Simulation summary

Calculations on a vacancy on the Mo sublattice in La₆MoO₁₂ in No. 148 with r2SCAN with HSE06 band edges yield a (1+/0) defect level above the top of the valence band of 1.48 eV, a (1+/0) defect level below the bottom of the conduction band of 2.24 eV, a (0/2-) defect level above the top of the valence band of 1.60 eV, a (0/2-) defect level below the bottom of the conduction band of 2.12 eV, a (2-/3-) defect level above the top of the valence band of 1.83 eV and a (2-/3-) defect level below the bottom of the conduction band of 1.89 eV.
With r2SCAN, we obtain for InLaPd₂(101̄2) surface in No. 194 (Pd termination above LaPd) a surface energy σ of 1.04 J/m².
Calculations on the (100) surface of Pu2C3 in I-43d (ending in 4 C over Pu2C) with r2SCAN yield a workfunction of 3.48 eV.
With DD-RSH-CAM, we obtain for a Mg substitutional on Sc in SbScSe₃ in No. 11 a (0/1-) defect level above the top of the valence band of 0.03 eV and a (0/1-) defect level below the bottom of the conduction band of 1.21 eV.
With r2SCAN+rVV10 with HSE06 band edges, we obtain for a F substitutional on S in AgK₅O₂S in No. 123 (growth conditions giving the lowest defect formation energy) (remark: further charges may be stable) a formation energy with the Fermi level at midgap of 0.82 eV.
Calculations on the (01-12) surface of TlAl(SO4)2 in P-3m1 (ending in O over O, S, 2 O, O, TlAl, O and S) with r2SCAN yield an outward relaxation of surface O atoms relative to the slab center of -2.75 Å.
Calculations on a F substitutional on Se in Ra₂Se₃Sr in No. 164 (2d position, fractional coordinates 1/3, 2/3, 0.85, growth conditions that best promote this defect) with r2SCAN+rVV10 with HSE06 band edges yield a formation energy at the VBM for charge state +1 of -1.74 eV and a formation energy at the VBM for charge state 0 of 1.17 eV.
With r2SCAN, we obtain for the (011) surface of CaLaCo2Ge4 in Amm2 (ending in La over Ge) a workfunction of 2.99 eV.
With r2SCAN with HSE06 band edges, we obtain for antisite Zn on the Cd sublattice in CdO₂Zn in No. 33 (growth conditions giving the lowest defect formation energy) a formation energy with the Fermi level at midgap of -0.07 eV.
With r2SCAN, we obtain for the (001) surface of MnGaGe in P4/nmm (ending in Ga over Ge) a magnetic moment within the atomic spheres of the uppermost Mn atoms of 3.60 Bohr magnetons.
Calculations on Ge on P's site in orthorhombic SiP2 in Pbam (site 4h at 0.11 0.61 0.5, in the growth that favours it most) with r2SCAN+rVV10 with HSE06 band edges (remark: further charges may be stable) yield a formation energy with the Fermi level at midgap of 0.77 eV.
With HSE06, we obtain for Mg on Cu's site in Cu2GaAlSe4 in I-42m a (1+/0) defect level above the top of the valence band of 1.35 eV and a (1+/0) defect level below the bottom of the conduction band of 0.02 eV.
Calculations on Mg on Cu's site in Cu6SnWS8 in F-43m (in the growth that favours it most) with r2SCAN with HSE06 band edges (remark: further charges may be stable) yield a formation energy with the Fermi level at midgap of 1.01 eV.
With r2SCAN with HSE06 band edges, we obtain for S on P's site in Sr3P14 in P21/c (site 4e at 0.43 0.55 0.82) (remark: further charges may be stable) a number of unpaired electrons (q = +1) of 0.00, a number of unpaired electrons (q = 0) of 1 and a number of unpaired electrons (q = -1) of 0.00.
With HSE06, we obtain for O on C's site next to a vacancy of C in 4H-SiC in P63mc a (0/1-) defect level above the top of the valence band of 3.02 eV and a (0/1-) defect level below the bottom of the conduction band of 0.12 eV.
With HSE06, we obtain for the (001) surface of Ag3CuIn4Te8 in P-4 (ending in half a plane of AgIn over 2 Te, AgIn, 2 Te and CuIn, from the bulk band edges) an ionization potential of 5.16 eV.
With HSE06, we obtain for Te vacancy in SnGeTe2 in Pnma (remark: further charges may be stable) a (2+/0) defect level above the top of the valence band of 0.20 eV and a (2+/0) defect level below the bottom of the conduction band of 0.40 eV.
Calculations on O vacancy in orthorhombic LaYO3 in Pnma (site 8d at 0.19 0.57 0.69) with HSE06 (remark: further charges may be stable) yield a ZPL for capture of a valence-band hole (initial charge state +1) of 3.31 eV, a Franck–Condon shift for hole capture at charge +1 of 0.96 eV, an average phonon energy for hole capture in charge state +1 of 47 meV, a lower bound on the electron–phonon coupling strength (Huang–Rhys S) for hole capture at defect charge +1 of 20.4, a classical energy barrier for hole capture by multiphonon emission at charge +1 of 1.44 eV and a PL peak position for radiative hole capture by the +1 charge state of 2.35 eV.
Calculations on C₅H₄N₂O₅Pb(001) surface in No. 14 (H (out of CHON) termination above CON (out of CHON), C₃O, CO₂N, H, PbH₂O, PbH₂O, H, CO₂N, C₃O, CHON, CHON and C₃O, from the bulk band edges) with r2SCAN+rVV10 yield an ionization potential of 6.42 eV.
With r2SCAN with HSE06 band edges, we obtain for a F substitutional on O in As₃Hf₂NaO₁₂ in No. 167 (at (0.02, 0.18, 0.92), Wyckoff 36f, defect E_form minimized over allowed chemical potentials) (remark: further charges may be stable) a formation energy with the Fermi level at midgap of 1.27 eV.
Calculations on the (101) surface of U2SbN2 in I4/mmm (ending in half a plane of Sb over N) with r2SCAN yield a magnetic moment within the atomic spheres of the uppermost U atoms of 1.32 Bohr magnetons.
Calculations on BiInPd₂Ti₂(001) surface in No. 122 (a half layer of Pd termination above Ti₂InBi, from the bulk band edges) with r2SCAN yield an electron affinity (EA) of 3.78 eV.
Calculations on AgAlSe₄Zn₂(101) surface in No. 121 (a half layer of Ag termination above Se, from the bulk band edges) with HSE06 yield an electron affinity (EA) of 4.00 eV.
With HSE06, we obtain for Cl₂O₃SiSr₂(101) surface in No. 87 (Sr termination above OCl, from the bulk band edges) an ionization potential of 6.79 eV.